Computed values

BaSr2CaTe4 (No. 10) by DFT-r2SCAN -> average volume per atom 38.1 A^3/atom